Crystal  Space group  Case  Theory  Remark  Result
adlayer of atomic I on Al-terminated D023-ZrAl$_3$(110)  -  surface cell area 1.47 nm²  rev-vdW-DF2  the surface itself rearranges  work function of the adsorbate-covered surface at 6.1 per nm² 4.68 eV; mean atoms-in-molecules (Bader) net charge per adsorbate at 6.1 per square nanometre -0.68 e; work function of the adsorbate-covered surface at 6.8 per nm² 4.86 eV; mean atoms-in-molecules (Bader) net charge per adsorbate at 6.8 per square nanometre -0.65 e
ZrSi$_2$  Cmcm  freestanding 1.83-nm-thick (001)-oriented thin film, 10-atomic-layer-thick film  PBEsol on rescaled r²SCAN geometries  this method missed its lab check on elements' work functions  work function 4.40 eV
PtAl  P2$_1$3  freestanding 1.22-nm-thick (100)-oriented thin film, 10 atomic planes, top and bottom both Al/Pt-terminated, each 0.92 Å from the next Al/Pt layer inward as cut, ordered overlayer of 4.2 Cl adatoms per nm² on the upper surface  DFT-r2SCAN  this method missed its lab check on elements' work functions  average work function of the top and bottom surfaces 5.17 eV
Ni  Fm$\bar{3}$m  freestanding 1.4-nm-thick (111)-oriented thin film, 7-atomic-layer-thick film  r²SCAN on rescaled PBEsol geometries  this method missed its lab check on elements' work functions  work function 4.86 eV
initially adsorbate-free CoSi$_2$(111) with an outermost Si-Co-Si trilayer, bearing 16.4 adsorbed N atoms per nm²  -  1.10 nm² surface cell  RPBE//r²SCAN+rVV10  a rebuilt layer, which a real surface needn't reach; r2SCAN+rVV10's magnetism here may be an artefact  work function 4.42 eV; change in work function from the unmodified surface -0.63 eV
W$_2$N  I4$_1$/amd  freestanding 0.39-nm-thick (001)-oriented thin film, 6 atomic layers, W termination top and bottom, bulk-truncated d$_{12}$(W–N) = 0.14 Å  DFT-r2SCAN  this method missed its lab check on elements' work functions  work function 3.42 eV
I adsorbed on clean TiN(100), coverage 2.8 nm⁻²  -  0.71 nm² surface cell  RPBE//r²SCAN+rVV10  -  work function 5.22 eV; change in work function from the unmodified surface 2.58 eV